Simulation summary

compound, symmetry, functional, mean Bader charge (Mg) [e], mean Bader charge (Ag) [e], mean Bader charge (Ga) [e]
MgAg14Ga, Amm2, r²SCAN, 1.57, -0.11, -0.04